First-principles data

- Co3Ni in P63/mmc, ε_[1-100] = -2.4%, uniaxial: OFR2 density of states within about 0.2 eV of the Fermi energy 0.604 states/eV per atom, near-E_F spin polarization -51.68 %, maximum spin magnetic moment on a single atom 1.686 Bohr magnetons